Calculated properties

r2SCAN gives MgHfCo2 (space group P4/mmm) a plasma frequency of 3.68 eV, an RMS Fermi velocity of 5.19 ×10⁵ m/s, an interconnect figure of merit ρλ of 19.3 ×10⁻¹⁶ Ω m², a lowest plasma frequency ω_p of 2.48 eV, a maximum plasma energy ħω_p of 4.15 eV and a ρλ product along the best axis of 15.3 ×10⁻¹⁶ Ω m². r2SCAN gives La2Rh2Ir3B4 (space group Fmmm) an avg. Bader charge (La) of 1.59 e, an avg. Bader charge (Rh) of -0.50 e, an avg. Bader charge (Ir) of -0.62 e and an avg. Bader charge (B) of -0.08 e.